| Compound | Space group | Case | lab value | Method | Remark | Electron affinity [eV] |
|---|---|---|---|---|---|---|
| Si3GeSn2 | P3m1 | (11-20) surface, 8.4 Å film, hydrogen-capped | - | LDA | - | 3.45 |
| Bi<sub>2</sub>Te<sub>2</sub>Se | No. 166 | isolated sheet, 3 layers | - | LAK | - | 4.25 |
| cuprite-type silver oxide (111) surface | - | 5.4 Å film | - | HSE06+D3(BJ) | - | 4.19 |
| ordered Mg<sub>0.5</sub>Zn<sub>0.5</sub>O (10-10) surface | No. 166 | 3.5 Å film | - | HSE06@PBE | - | 3.83 |
| ordered AlSe<sub>0.5</sub>S<sub>0.5</sub> | No. 160 | isolated sheet, 2 layers | - | LDA | doubtful | 4.34 |
| ordered InP<sub>0.5</sub>As<sub>0.5</sub> (11-20) surface | No. 156 | 8.4 Å film | - | HSE06@PBE | - | 3.70 |
| strontium cerate (11-20) surface | No. 156 | 7.7 Å film | - | PBE | - | 2.40 |
| SrZrO3 | Pnma | (001) surface, 8.6 Å film | - | r2SCAN | - | 1.97 |
| In2GaAs3 | I-4m2 | (100) surface, 6.3 Å film | - | LDA | - | 4.74 |
| rock-salt cadmium sulfide (110) surface | No. 225 | 13.3 Å film | CdS (P63mc): electron affinity 4.5 eV | HSE06 | - | 4.79 |
| Bi<sub>3</sub>SbSe<sub>3</sub>Te<sub>3</sub> (010) surface | No. 8 | 4.2 Å film | - | PBE | - | 3.20 |
| Zn3S2Se | Imm2 | (100) surface, 3.9 Å film | - | PBE+D4 | - | 3.21 |
| ordered GeS<sub>0.5</sub>Se<sub>0.5</sub> | No. 11 | isolated sheet, 1 layer | - | MS2 | - | 3.32 |
| ZrSSe | No. 160 | isolated sheet, 1 layer | - | LDA | doubtful | 5.88 |
| Pt<sub>3</sub>Mg<sub>2</sub>O<sub>8</sub> (0001) surface | No. 166 | 14.5 Å film | - | PBE | - | 5.53 |
| ordered Ge<sub>0.25</sub>Si<sub>0.75</sub> (11-20) surface | No. 156 | 5.8 Å film, hydrogen-capped | - | LDA | - | 3.25 |